Calculated properties

We ran HSE06@PBE on vacancy-ordered double perovskite Rb2PtBr6 [Fm-3m] and found that its computed min. direct gap is 2.162 eV.
We ran r2SCAN+D3(BJ)-ATM+SOC on orthorhombic Ta2Nb2AsN3 [#25] and found that its computed band gap Eg is 0.15 eV.